First-principles data

crystal	symmetry	theory	site magnetic moment (max.) [μ_B]	volume magnetization μ0M [T]	ferromagnetic stabilization energy relative to the lowest competing magnetic order [meV per magnetic atom]
NpF4	C2/m	r²SCAN	2.60	0.00	0.0